Calculated properties

| compound | system | theory | electron affinity (EA) [eV] |
|---|---|---|---|
| half-Heusler ZrPdGe | (110) surface plane, film 10.8 angstroms in thickness | LAK | 3.93 |